Calculated properties

Crystal & Functional & Remark & Activation energy relative to the separately adsorbed reactants [eV] \\
\hline
elementary step cyclo[C(CC)CHCHC(CH)CHCH]* + O* -> cyclo[C(C)CHCHC(CC)CHCH]* + OH* on the Ru(0001) surface & optB88-vdW//rev-vdW-DF2 & the same calculation in rev-vdW-DF2 missed its lab check & 1.57 \\
the reaction HF* + O* → OH* + F* on Mo(111) & RPBE//rev-vdW-DF2 & - & 0.20 \\